r2SCAN+U predicts that Ba2SrMoO6 (P21/c, #14) has an average volume per atom of 16 Å^3/atom.
r2SCAN+rVV10 predicts that HfTi2B6 (P6/mmm, #191) has a mass density of 7.00 g/cm3, a decomposition energy ΔE_d (compound minus competing phases) of 11 meV atom⁻¹, an energy of cohesion of 7.15 eV/atom and a density of states at the Fermi level of 0.12 per eV per atom.
Boltzmann equation in PET-MAD, on a structure that the potential relaxed and DFT didn't gives calcium orthovanadate (C2/c, #15) (temperature: 300) a relative weight of the Wigner coherence term in κ_lat at 300 K (BTE with an ML interatomic potential) of 34.75 %, a MLIP-BTE ratio of four-phonon to total scattering for heat-conducting modes at T = 300 K of 7.3 %, a phonon mean free path at which the normalized cumulative κ_L reaches 0.5 (BTE with an MLFF, T = 300 K) of 4.8 nm, a 300 K lattice thermal conductivity (LTC) along a from the Peierls–Boltzmann equation using a machine-learned potential of 1.74 W/(m K), a BTE-calculated LTC along the b axis at 300 K using a machine-learning force field (MLFF) of 2.25 W/(m K) and a c-axis κ_lat at 300 K from Boltzmann transport with a machine-learned force field of 2.28 W/(m K). In the lab, Ca3V2O8 (R3c) shows a thermal conductivity of 0.014 W/(cm K) (single crystal).
r2SCANh predicts that Rb4Hf4Ge3O16 (P-4, #81) has a net magnetic moment μ of 0.0 μB per atom.
r2SCAN+rVV10 gives Al2SiAs2Se2 (P-42m, #111) a B_0 of 59 GPa.
r2SCAN+rVV10 with independent particles and HSE06's gap, at long wavelengths predicts that Mo2SiTeSe5 (P2, #3) has an independent-particle birefringence Δn in the long-wavelength limit of 0.620 and an index of refraction n(λ → ∞) at the independent-particle level of 3.00.
r2SCAN+rVV10 gives ordered Cs2Te1.5S1.5 (P21, #4) an enthalpy of formation of -1.0 eV/atom.
r2SCAN meta-GGA predicts that In6Ga (P21/c, #14) has a B_0 of 42 GPa.
r2SCAN meta-GGA gives a (012)-oriented surface of Cr4C3N (Fmm2, #42) (spin polarization neglected) a specific surface energy of 3.5 J/m^2.
r2SCAN meta-GGA gives a (131)-oriented surface of Hf3GeN (Cmcm, #63) a specific surface energy of 2.0 J/m^2.
HSE06 hybrid DFT predicts that RbSn3Sb3 (Pnma, #62) has a calculated minimum vertical gap between the valence and conduction bands of 1.03 eV, a mass density of 5.14 g/cm3 and a decomposition energy ΔE_d (compound minus competing phases) of -34 meV atom⁻¹.
r2SCAN meta-GGA gives a (01-15)-oriented surface of Zr2B2N (R-3m, #166) a work function of 3.5 eV.